Simulation summary

Within r²SCAN, the Li-Ru-In compound LiRuIn$_2$ [F$\bar{4}$3m, cubic] (remark: the magnetic order is undecided) is found to have a total magnetic moment per atom of 0.00 μB per atom.
Within GGA-PBEsol, the Ca-Mg-Sn compound CaMgSn$_2$ [P4/mmm, tetragonal] is found to have a total magnetic moment per atom of 0.00 μB per atom.
RuP6S2 [C2/m] was studied in r²SCAN, where its total magnetic moment per atom equals 0.00 μB per atom.
Within r2SCAN+rVV10, lutetium indium oxide (LuInO$_2$) [R3m, rhombohedral] is found to have a total magnetic moment per atom of 0.00 μB per atom.